Calculated properties

## BuNH2 adsorbed on Mo(110), with half a layer of O in threefold hollows (2×1), molecular adsorption, coverage 0.89 nm⁻²
rev-vdW-DF2 results
shortest bond from adsorbate N to surface Mo: 2.34 Å